Crystal; Space group; System; Theory; Remark; Highest Γ-point phonon frequency [1/cm]
BaLa2Ag; P4mm; -; HSE06; without LO-TO splitting; 107
VAu3Cu2; P4/mmm; -; PBEsol; "not the ground state; doubtful; without LO-TO splitting"; 243
InGa2Sb3; I-4m2; -; PBEsol; without LO-TO splitting; 210
Ti2NiPdGa2; P-6m2; at 12 GPa; HSEsol; without LO-TO splitting; 362